{"compound": "K2V3O8", "space_group": "P4bm", "method": "r2SCAN", "cell volume per atom [A^3/atom]": 15.9}
{"compound": "Fe2CoSn(110)", "space_group": "F-43m", "method": "r2SCAN", "E_vac − EF [eV]": 4.50}
{"compound": "Li2RuO3", "space_group": "C2/m", "method": "r²SCAN+DMFT at 600 K", "proportion of states on the magnetic ions at the poorer edge of the DMFT band gap, defined as 0 if the gap is absent or set by a broad band [%]": 0.00}
{"compound": "BaCa2Ti2H14", "space_group": "I4/mmm", "method": "r2SCAN", "ΔEf [eV/atom]": -0.58}
{"compound": "KFe2GeN", "space_group": "Cmcm", "method": "r2SCAN", "B0 [GPa]": 67}
{"compound": "Li5Ni2CoMn2O10", "space_group": "P1", "method": "r²SCAN+U", "shear modulus G [GPa]": 84, "modulus of elasticity [GPa]": 210}
{"compound": "CaSc2O", "space_group": "R-3m", "method": "r2SCAN", "shear modulus G [GPa]": 27.4, "modulus of elasticity [GPa]": 71}
{"compound": "SnV6O12", "space_group": "P-1", "method": "r²SCAN+U", "D_calc [g/cc]": 4.59, "ΔE vs. competing phases [meV atom⁻¹]": 73}